Calculated properties

compound; system; functional; remark; initial-state In 1s core-level binding energy shift relative to the In average in the defect-free film [eV]; change in the atom's initial-state In 1s binding energy on introducing the defect [eV]
amorphous In-Zn oxide (In:Zn = 2:1); "In atom (bonded to 5 O; 3.55 Å from the defect) at interstitial H (charge -1; as a hydroxyl; nearest metals Zn at 2.4 Å, In at 2.8 Å, In at 2.9 Å, In at 3.0 Å and In at 3.1 Å)"; r2SCAN; "not checked against measurements; a learned potential made the glass; metals trap two of the electrons, and in HSE06 such forms are almost never as stable as charge +1; without the cell's charged background, about 0.2 eV higher per unit of positive charge; with the core hole its sign may differ"; -0.66; 0.12